Compound	Space group	Case	Method	Result	experiment
rhombohedral Rb2HI	R-3m, No. 166	-	r²SCAN+rVV10	elastic shear modulus 6 GPa; Young modulus 16 GPa	-
cubic NiSn6O8	Fm-3m, No. 225	-	r2SCAN meta-GGA	incompressibility 79 GPa	-
orthorhombic Ta2S	Pbcm, No. 57	-	r2SCAN meta-GGA	formation enthalpy -0.71 eV atom⁻¹	-
Lu3SiC	Cmcm	-	r2SCAN meta-GGA	crystal density 9.42 g/cm3; decomposition energy (negative if stable) 12 meV per atom; atomization energy per atom 5.67 eV atom⁻¹; density of states at the Fermi energy 0.37 per eV per atom	-
monoclinic In6Hf3Zr6N13	P2/m, No. 10	-	DFT (PBEsol)	elastic shear modulus 56 GPa; Young modulus 146 GPa	-
monoclinic WCrAs4	C2/m, No. 12	-	r2SCAN meta-GGA	maximum local magnetic moment 2.40 μ_B; spontaneous magnetization 0.00 T; spin polarization ratio at the Fermi energy (absolute value) 0.00 %; energy of the lowest non-ferromagnetic order relative to the ferromagnetic state -33 meV per magnetic atom	-
tetragonal Zr8Ru2N5	P4/nmm, No. 129	-	r2SCAN meta-GGA	crystal density 7.81 g/cm3; decomposition energy (negative if stable) 15 meV per atom; atomization energy per atom 6.96 eV atom⁻¹; density of states at the Fermi energy 0.30 per eV per atom	-
tetragonal Fe5Te4	P4mm, No. 99	-	r2SCAN meta-GGA	crystal density 6.38 g/cm3; decomposition energy (negative if stable) 31 meV per atom; atomization energy per atom 3.69 eV atom⁻¹; density of states at the Fermi energy 0.39 per eV per atom	-
monoclinic vanadium(III) oxide	-	-	r²SCAN+U	elastic shear modulus 98 GPa; Young modulus 255 GPa	V2O3 (α-Al2O3 type (trigonal), R-3c): shear modulus 80.18 GPa (single crystal, 273 K, Hill average, ultrasonic pulse)
rhombohedral ordered In0.25Ga0.75BO3	R-3, No. 148	-	r²SCAN+rVV10	formation enthalpy -2.38 eV atom⁻¹	-
monoclinic NaAgMgSiO4	Pc, No. 7	-	r2SCAN meta-GGA	crystal density 3.99 g/cm3; atomization energy per atom 5.01 eV atom⁻¹	-
trigonal Zr6CN	P-31c, No. 163	neutral N-site vacancy (V_N)	r2SCAN meta-GGA	change in total supercell magnetisation on introducing a vacancy 0.00 μ_B	-